* intermetallic TiPt₂Ag (I4/mmm): HSE (remark: without LO-TO splitting) highest-frequency Γ mode without LO–TO splitting 229 cm⁻¹
* intermetallic Ni₂CuIn₄ (I4/mmm): HSE heat of formation -0.12 eV atom⁻¹
* intermetallic YTi₅Al₄ (P4/mmm): GGA-PBEsol lowest Γ-point phonon frequency excluding acoustic modes (imaginary reported as negative) 64.40 cm⁻¹
* sodium silver indium chloride NaAg₂InCl₆ (R3), -1.5% biaxial strain in the (0001) plane: GGA-PBEsol (remark: without LO-TO splitting) highest-frequency Γ mode without LO–TO splitting 266 cm⁻¹
* intermetallic ZrAlGa₂ (P4/mmm): GGA-PBEsol volume 16.7 Å³ per atom
* lanthanum titanium nickel germanide LaTiNi₂Ge₂ (P3̄m1): HSE calculated bandgap 0.00 eV
* Ga₂Tl₂S₃Te (P3m1): MACE-MPA-0+D3(BJ) (machine-learned potential) heat of formation -0.30 eV atom⁻¹
* intermetallic RuRh₂Zn (Cmmm): GGA-PBEsol lowest Γ-point phonon frequency excluding acoustic modes (imaginary reported as negative) 62.92 cm⁻¹
* lithium aluminum rhodium oxide Li₂AlRhO₄ (P2/m): N12 mean high-frequency relative permittivity 4.635, orientationally averaged refractive index in the long-wavelength limit 2.153
* SrSbAs2 (C2/m): r²SCAN volume 28.6 Å³ per atom
* InB₃SbAs₃ (Pm): HSE (remark: without LO-TO splitting) highest-frequency Γ mode without LO–TO splitting 679 cm⁻¹
* intermetallic NbAl (P2₁/m), on the lattice of VAl: r2SCAN+rVV10+SOC electronic DOS in a window of about ±0.2 eV centered on the Fermi energy 0.549 states/eV per atom, Fermi-surface average of vF 4.273 10⁵ m/s
* ZnLi₂GeS₄ (I4̄2m): HSE (remark: doubtful) me* 0.29 m_0
* intermetallic Ta₂NbMo₃ (R3̄m), on the lattice of Hf2NbMo3: r²SCAN mean distance to the closest neighbouring atom 2.834 Å, average nearest-neighbor distance at the 16-coordinate Ta site 3.190 Å
* AgLuOS (Cmme), on the lattice of LuAuOS: SevenNet-0 (machine-learned potential) (remark: without LO-TO splitting) highest-frequency Γ mode without LO–TO splitting 514 cm⁻¹
* ordered SnSe₀.₅S₀.₅ (Cm): HSE (remark: doubtful: it includes the strain energy of another functional's geometry) ΔE_mix vs. I4/m SnS and I4/m SnSe 5.624 meV/atom